Computed values

m-hafnia, In_Hf center, charge +1, spin 1, about C1 symmetry, nucleus: O with 2 Hf at 2.07 to 2.10 Å and 1 In at 2.08 Å, 2.77 Å from the atom with the most spin by r2SCAN on HSE06 geometries (remark: a lower, rearranged state exists; in a test radical the isotropic part was over 25% off the all-electron value) => a_iso(¹⁷O) -8.77 MHz, uniaxial hyperfine constant b of the oxygen-17 nucleus (A∥ = a + 2b) -4.25 MHz
anatase (titanium dioxide), Mg_Ti center, charge -1, spin 1/2, about C2v symmetry, nucleus: O with 3 Ti at 1.93 to 1.99 Å, 2.71 Å from the atom with the most spin, mean of 4 alike by PBEsol on HSE06 geometries (remark: this charge is never the stable one) => a_iso(¹⁷O) -7.40 MHz, uniaxial hyperfine constant b of the oxygen-17 nucleus (A∥ = a + 2b) -10.1 MHz, ¹⁷O quadrupole coupling constant -1.09 MHz, net spin within the atom's Voronoi cell 0.064 electrons
hafnium silicate (I41/amd), Va_O center, charge +1, spin 1/2, about Cs symmetry, nucleus: O with 1 Si at 1.61 Å and 2 Hf at 2.13 to 2.29 Å, 1.61 Å from the atom with the most spin, mean of 2 alike by DD-PBE0 on HSE06 geometries (remark: this charge is never the stable one) => a_iso(¹⁷O) -30.1 MHz, uniaxial hyperfine constant b of the oxygen-17 nucleus (A∥ = a + 2b) -9.30 MHz, ¹⁷O quadrupole coupling constant -3.11 MHz, net spin within the atom's Voronoi cell 0.054 electrons
quartz (silica) (P3221), C_O-C_Si pair, charge -1, spin 1/2, about C1 symmetry, nucleus: O with 1 C at 1.41 Å and 1 Si at 1.62 Å, 2.45 Å from the atom with the most spin by DD-PBE0 on HSE06 geometries (remark: this charge is never the stable one) => a_iso(¹⁷O) -24.1 MHz, uniaxial hyperfine constant b of the oxygen-17 nucleus (A∥ = a + 2b) -3.79 MHz, ¹⁷O quadrupole coupling constant -10.1 MHz, net spin within the atom's Voronoi cell 0.024 electrons